Computed values

## YMn2O5 in Pbam
r2SCAN+rVV10 results
formation enthalpy: -2.79 eV atom⁻¹